1. diffusion of the pair of substitutional Cr and a vacancy on Al sites along the Σ3 (111)[1-10] symmetric tilt grain boundary in CsCl-type IrAl: PBEsol (remark: not checked against measurements) segregation energy from the same defect in bulk IrAl (negative if bound) 1.51 eV